We ran HSE06 on a Co substitutional on Ru in tetragonal RuRh2Pd (P4/mmm) (1 in 8) (remark: doubtful) and found that its cell spin magnetic moment is 5.305 Bohr magnetons. When a neutral N interstitial in LaZrNO2 (Pnma) (40-atom cell) is calculated with r2SCAN, the cell spin magnetic moment is 1 Bohr magnetons and the maximum atom-resolved spin moment is 0.228 Bohr magnetons. When a Ni substitutional on Ga in tetragonal AgGaGeSe4 (I-4) (1 in 5) is calculated with r2SCAN, the cell spin magnetic moment is 3 Bohr magnetons and the maximum atom-resolved spin moment is 1.415 Bohr magnetons. We ran MGGAC on a Hf substitutional on In (site 2 of 2) in monoclinic In2Ga5P7 (Cm) (1 in 4) (remark: doubtful: the moment doesn't fit the electron count, so bands are partly filled on this k-mesh) and found that its cell spin magnetic moment is 0.839 Bohr magnetons and its maximum atom-resolved spin moment is 0.354 Bohr magnetons. We ran PBEsol on a Mo substitutional on Ga (4-fold site) in alpha-Ga4GeO8 (C2/m) (8.33% Mo) (remark: doubtful: the moment doesn't fit the electron count, so bands are partly filled on this k-mesh) and found that its cell spin magnetic moment is 1.1 Bohr magnetons and its maximum atom-resolved spin moment is 0.624 Bohr magnetons. When a neutral vacant Cd site (site 1 of 2) in orthorhombic ordered Cd0.5Zn0.5S (Pmm2) (24-atom cell) is calculated with r2SCAN (remark: doubtful: the moment doesn't fit the electron count, so bands are partly filled on this k-mesh), the cell spin magnetic moment is 1.557 Bohr magnetons and the maximum atom-resolved spin moment is 0.219 Bohr magnetons. When a Ni substitutional on Si in wurtzite-stannite MgCu2SiS4 (1 in 4) is calculated with HLE16 (remark: doubtful: the moment doesn't fit the electron count, so bands are partly filled on this k-mesh), the cell spin magnetic moment is 2.378 Bohr magnetons and the maximum atom-resolved spin moment is 1.133 Bohr magnetons. We ran HISS on Cl at a substitutional site in rhombohedral graphite (C) (1 in 50) (remark: doubtful) and found that its cell spin magnetic moment is 1 Bohr magnetons. When a neutral N interstitial in CrN2 (P-6m2) (36-atom cell) is calculated with r²SCAN+rVV10, the cell spin magnetic moment is 1 Bohr magnetons and the maximum atom-resolved spin moment is 0.398 Bohr magnetons. We ran PBEsol on W substituting for Cu (site 1 of 2) in kesterite Cu2ZnSnSe4 (I-4) (1 in 8) (remark: doubtful) and found that its cell spin magnetic moment is 0.110 Bohr magnetons and its maximum atom-resolved spin moment is 0.080 Bohr magnetons. When an O substitutional on H (site 1 of 2) in rhombohedral CsMgH3 (R-3m) (11.1% O) is calculated with PBEsol, the cell spin magnetic moment is 0.964 Bohr magnetons and the maximum atom-resolved spin moment is 0.220 Bohr magnetons. We ran PBEsol on a Re substitutional on Bi in zircon-type BiVO4 (1 in 6) and found that its cell spin magnetic moment is 2 Bohr magnetons and its maximum atom-resolved spin moment is 1.442 Bohr magnetons. When a Te substitutional on Al (13-fold site) in triclinic Fe3Al2Si3 (P-1) (1 in 8) is calculated with r²SCAN+rVV10 (remark: doubtful), the cell spin magnetic moment is 3 Bohr magnetons and the maximum atom-resolved spin moment is 0.976 Bohr magnetons. We ran BEEF-vdW on a Hf substitutional on Y in β-Y2Si2O7 (C2/m) (1 in 6) and found that its cell spin magnetic moment is 0.999 Bohr magnetons and its maximum atom-resolved spin moment is 0.539 Bohr magnetons. When neutral N on the Cl site in monoclinic BaN3Cl (P2_1/m) (30-atom cell) is calculated with HLE16, the cell spin magnetic moment is 1.997 Bohr magnetons and the maximum atom-resolved spin moment is 1.425 Bohr magnetons. When a neutral vacant In site (site 2 of 7) in triclinic ordered In0.875Ga0.125Se0.5S0.5 (P1) (32-atom cell) is calculated with rVV10 (remark: doubtful), the cell spin magnetic moment is 0.332 Bohr magnetons and the maximum atom-resolved spin moment is 0.079 Bohr magnetons.